{"compound": "BaCa2FGaO4", "space_group": "I4/mcm, No. 140", "method": "r2SCAN", "formation energy [eV/atom]": -3.12}
{"compound": "NbPt", "space_group": "Pm-3m, No. 221", "method": "vdW-DF-cx", "remark": "doubtful: it includes the strain energy of another functional's geometry", "formation energy [eV/atom]": -0.28}
{"compound": "Rb3PoF", "space_group": "Pm-3m", "method": "r2SCAN", "formation energy [eV/atom]": -1.86}
{"compound": "monoclinic barium bismuthate", "space_group": "C2/m, No. 12", "method": "PBEsol", "formation energy [eV/atom]": -1.94}